{"formula": "amorphous In-Zn-O with In:Zn = 2:1", "case": "In atom (neighbours O at 2.06, 2.10, 2.11, 2.17 and 2.19 Å; nearest metal Zn at 3.17 Å; 2.39 Å from the defect) at an O vacancy (charge +2; the missing O was bonded to 2 In and 1 Zn; nearest metals In at 2.4 Å, Zn at 2.6 Å, In at 2.8 Å, In at 3.0 Å and In at 3.1 Å)", "xc": "LAK ΔSCF on r²SCAN geometries", "remark": "not checked against measurements; a learned potential made the glass; without the cell's charged background, about 0.2 eV higher per unit of positive charge", "E_B(In 3d) − ⟨E_B(In 3d, defect-free film)⟩ [eV]": 0.13}
{"formula": "amorphous In-Ga-O with In:Ga = 1:1", "case": "nearest metal to an H on metal at an O vacancy holding two H (charge 0)", "xc": "r²SCAN ΔSCF", "remark": "not checked against measurements; a learned potential made the glass; some sites include a lasting rearrangement of the glass", "In 3d XPS binding-energy shift from the element's average in the defect-free film (mean over 7 In-occupied sites) [eV]": -0.03, "In 3d binding energy minus its mean value in the defect-free film (minimum over 7 In sites) [eV]": -0.32, "XPS binding-energy shift of In 3d from the indium average in the defect-free film (highest value among 7 sites where the probed atom is In) [eV]": 0.25, "In 3d XPS BE shift variability between sites where the probed atom is In (1 SD, n = 7) [eV]": 0.20}
{"formula": "amorphous In-Ga-Zn oxide (In:Ga:Zn = 2:1:3)", "case": "In atom (neighbours O at 2.07, 2.12, 2.12 and 2.19 Å; H at 1.77 Å; nearest metal Zn at 2.86 Å; 1.77 Å from the defect) at interstitial H (charge -1; as H on metal; nearest metals In at 1.8 Å, Zn at 2.4 Å, Zn at 2.5 Å, In at 2.8 Å and Zn at 3.0 Å)", "xc": "HSE06 ΔSCF on r²SCAN geometries", "remark": "not checked against measurements; a learned potential made the glass; usually not the lowest form at this charge; without the cell's charged background, about 0.2 eV higher per unit of positive charge", "E_B(In 3d) − ⟨E_B(In 3d, defect-free film)⟩ [eV]": -0.35}
{"formula": "a-In–Ga–Zn–O with cation ratio In:Ga:Zn = 3:2:1", "case": "In atom (with a share of the trapped electrons; neighbours O at 2.13, 2.19 and 2.25 Å; nearest metal In at 2.90 Å; 4.35 Å from the defect) at interstitial H (charge -1; as a hydroxyl; nearest metals In at 2.6 Å, Zn at 2.6 Å, In at 2.7 Å, Ga at 2.8 Å and Ga at 3.0 Å)", "xc": "r²SCAN ΔSCF", "remark": "not checked against measurements; a learned potential made the glass; it may ionize in a larger cell; metals trap two of the electrons, and in HSE06 such forms are almost never as stable as charge +1; without the cell's charged background, about 0.2 eV higher per unit of positive charge", "E_B(In 3d) − ⟨E_B(In 3d, defect-free film)⟩ [eV]": -0.44}
{"formula": "amorphous In-Ga oxide (In:Ga = 3:1)", "case": "In atom (neighbours O at 2.12, 2.15, 2.21, 2.34, 2.48 and 2.61 Å; H at 1.87 Å; nearest metal In at 3.28 Å; 1.87 Å from the defect) at an O vacancy holding two H (charge 0; as two H on metals; the missing O was bonded to 3 In and 1 Ga; nearest metals In at 2.1 Å, Ga at 2.2 Å, In at 2.3 Å, In at 2.4 Å and In at 3.3 Å)", "xc": "r²SCAN ΔSCF", "remark": "not checked against measurements; a learned potential made the glass", "E_B(In 3d) − ⟨E_B(In 3d, defect-free film)⟩ [eV]": -0.02}